First-principles data

rocksalt CaO (#225) / PBE0 / calculated minimum direct band gap: 6.48 eV / ρ_calc: 3.37 g/cm^3 [expt.: smallest direct gap = 6.88 eV (NaCl type, single crystal, 2 K, direct gap at X point), density = 3.37 g/cm³ (298 K)]
trigonal BiCuTe₂ (#164) / r2SCAN+rVV10 / mean atomic volume: 28.9 Å³/atom
BiTh3O5 (P4/nmm), (001) surface / r2SCAN+rVV10 / surface energy σ: 0.36 J/m²
monoclinic LiSr₂Cu₃Se₄ (#11), interstitial H / r2SCAN+rVV10, against HSE06's band edges / donor depth below E_c: 1.56 eV / acceptor energy level E_A measured from the top of the valence band: 0.97 eV / deepest defect level measured from the nearest band edge: 0.91 eV
(0 0 1)-oriented tetragonal CaHf₂Ge₂H surface (#115), differently terminated / DFT-PBE (remark: perhaps lowered by a distortion) / surface energy σ: 0.28 J/m²
platinum on the (0001) face of ruthenium (temperature 250 °C, pressure 100 Pa) / RPBE (remark: counted from water less hydrogen) / ΔE_O: 2.26 eV
monoclinic CeBC (#12) / r2SCAN+rVV10 / total magnetic moment per atom: 0.00 μ_B/atom
rhombohedral ScRh₄Tl₄ (#166) / DFT-r2SCAN / formation energy from the elements: -0.23 eV/atom
Nb3GaN (Cmcm) / DFT-r2SCAN / formation energy from the elements: -0.81 eV/atom
tetragonal BaPtCd (#129) / r2SCAN+rVV10 / mean atomic volume: 26.7 Å³/atom
SiC: 4H-SiC with 3 O added, structure 15e4c9 / PBEsol / ΔE vs. initial structure: 0.26 eV
GaP with its anion plane in contact with +1% strained silicon / r2SCAN (remark: positive if it keeps its carrier in the second material) / VB offset: 0.101 eV / ΔE_c: 0.984 eV
(0001)-oriented hexagonal CaZnSi surface (#194) / DFT-r2SCAN / WF: 1.56 eV
niobium-doped WSe₂ with a dopant concentration of 10^19 cm⁻³, annealed at 425 °C after growth at 1000 °C, an anion share of 0.3 and a hydrogen partial pressure of 10^−3.5 bar / HSE06 defect energies with mass action (remark: in holes, at the solubility limit) / log10 doping limit (cm⁻³): 20.96
rhombohedral Hg₂Cd₃Cl₁₀ (#166) / r2SCAN+rVV10 / ρ_calc: 4.85 g/cm^3 / energy above the lowest-energy combination of other phases: 11 meV/atom / cohesive energy: 2.42 eV/atom
(0001)-oriented trigonal Zn₂OF₂ surface (#164) / r2SCAN+rVV10 / E_vac − E_VBM: 8.09 eV
KBaVO4 (Pnma) / DFT-r2SCAN / formation energy from the elements: -2.88 eV/atom
hexagonal NdIr₃B₂ (#191) / DFT-PBEsol (remark: 4f moments left out) / total magnetic moment per atom: 0.00 μ_B/atom
delafossite AgLuO₂ / DFT-r2SCAN / total magnetic moment per atom: 0.00 μ_B/atom
Ge2OS (P-1) / vdW-DF3-opt2 / formation energy from the elements: -0.75 eV/atom
rhombohedral BaMg₂(SO₄)₃ (#167) / DFT-r2SCAN / mean atomic volume: 13.6 Å³/atom
GaAs: GaAs with 3 As removed, in charge state −1, structure e7af58 / PBEsol / ΔE vs. initial structure: -0.52 eV
cubic TlSe (#225) / DFT-PBE / formation energy from the elements: -0.25 eV/atom [expt.: TlSe (I4/mcm): formation enthalpy = -14.65 kcal/mol, or -0.3176 eV/atom (298 K)]
cubic BeAl₂O₄ (#227) / DD-r2SCANH / DD-r2SCANH minimum direct gap minus fundamental gap: 0.00 eV